Calculated properties

Within DFT (r2SCAN), PuCs₂B₂O₇ (space group C2/c, no. 15) is found to have a volume of 17.4 Å³ per atom.
SrCa2LaRh (space group P4/mmm) was studied in DFT (r2SCAN), where its elastic constant (C11) equals 47.6 GPa, its elastic constant (C12) equals 15.6 GPa, its elastic constant (C13) equals 20.8 GPa, its elastic constant (C33) equals 77.6 GPa, its elastic constant (C44) equals 17.5 GPa and its elastic constant (C66) equals 10.7 GPa.
Within DFT (r2SCAN), SrPt2ZnGa2 (space group P-3m1) is found to have a mean Bader basin volume (Sr) of 19.3 Å³, a mean Bader basin volume (Pt) of 26.4 Å³, a mean Bader basin volume (Zn) of 12.5 Å³ and a mean Bader basin volume (Ga) of 16.1 Å³.
Within DFT (r2SCAN), Pt₆BaB₂ (space group P6/mmm, no. 191) is found to have a states at the Fermi level of 0.27 per eV per atom.